HSE06 hybrid DFT predicts that amorphous InGaZnO4 with an O vacancy, quenched at a rate of 3 K/ps (168-atom sample no. 5, Fermi level at the conduction band minimum, against ½O2) (remark: a learned potential made the glass; not checked against measurements) has an E_f at the most stable site (q = +2) of 2.16 eV and an E_f at the most stable site (q = 0) of 2.59 eV.